First-principles data

We ran PBEsol on HSE06 geometries on a Sn_{Ga}-Va_{Zn} pair in IGZO in P2/m, monoclinic (Ga and Zn ordered in rows, charge 0, spin 1/2, about C1 symmetry, nucleus: In with 6 O at 2.13 to 2.22 Å, 2.22 Å from the atom with the most spin, the lower in isotropic coupling's size of 2 such) (remark: this charge is never the stable one; the isotropic part lacks core polarization) and found that its ¹¹⁵In isotropic hyperfine constant is -131 MHz and its b(¹¹⁵In) (A∥ = a + 2b) is 0.94 MHz.

We ran HSE06 hybrid DFT on the Va_{In} defect in bixbyite indium(III) oxide (charge +2, spin 3/2, on the In site with 6 O at a mean 2.19 Å, about C2 symmetry, nucleus: In with 6 O at 2.12 to 2.47 Å, 4.16 Å from the atom with the most spin, mean of 2 alike) (remark: a lower, rearranged state exists; the state is in doubt; the ground state is unsure; the isotropic part lacks core polarization) and found that its ¹¹⁵In isotropic hyperfine constant is -10.7 MHz and its b(¹¹⁵In) (A∥ = a + 2b) is 0.25 MHz.